Computed values

Calculations on the C_N defect (site 5 of 7) in Hf5ZrVN7 in R3m (4.76% C-doped) with hybrid DFT (HSE06) yield a maximum site-projected spin moment of 2.004 μ_B.

Calculations on the neutral Al_As defect (site 4 of 6) in In5AlAs6 in P3m1 (cell size N_atoms = 36) with HSE06+D3(BJ) (remark: doubtful: the moment doesn't fit the electron count, so bands are partly filled on this k-mesh) yield a theoretical ε(lowest unoccupied) − ε(highest occupied) of 0.000 eV, a total magnetization of the cell of 0.997 μ_B and a maximum site-projected spin moment of 0.062 μ_B.

With DFT-LDA, we obtain for Ca3Sb2P in P63 a V/N of 27.8 Å³/atom.

With optB88-vdW, we obtain for the neutral H_i defect in Sc8C3Se4O in R-3m (32 atoms per supercell, pure elements as reference) (remark: doubtful: it includes the strain energy of another functional's geometry) a formation enthalpy of 0.44 eV.

With hybrid DFT (HSE06), we obtain for spinel cadmium aluminate a Hill-averaged shear modulus G_H of 75.42 GPa, a Young's modulus (Voigt–Reuss–Hill average) of 200.7 GPa, an elastic stiffness c11 of 253.5 GPa, an elastic stiffness c12 of 169.5 GPa, an elastic stiffness c44 of 111.5 GPa and a VRH Poisson's ratio of 0.331.

With DFT (PBEsol), we obtain for LaPtBN in P4/nmm a bulk modulus of 185 GPa.

Calculations on a two-dimensional crystal of HfSnS4 in P21/m (2L) with HSE12 yield a theoretical minimum direct band gap of 2.800 eV.

Calculations on the Cl_O defect in ilmenite nickel titanate in R-3 (sublattice concentration 1/24) with hybrid DFT (HSE06) (remark: not the ground state; doubtful: it includes the strain energy of another functional's geometry) yield a ΔE_sub of 4.08 eV.

With mBEEF, we obtain for As substituting for Si (next to 3 Hf and 6 Pt) in Hf3Pt4Si4 in C2/m (1 in 12) a N(E) within ~0.4 eV of E_F of 0.292 states/eV per atom.

Calculations on a neutral Br vacancy (site 2 of 2) in Na2PbMnBr6 in R3 (30-atom cell, from the pure elements) with DFT (r2SCAN) yield a formation enthalpy of 3.27 eV.

With DFT (r2SCAN), we obtain for the (100) surface of Hg2ZnTe3 in I-4m2 (11.2 Å film) a surface energy of 0.20 J m⁻².

With DFT (PBEsol), we obtain for the neutral V_Mn defect in MgMnRh2 in P4/mmm (cell size N_atoms = 32) an average outward movement of the atoms coordinating the defect site of 0.002 Å and a maximum host-atom displacement of 0.034 Å.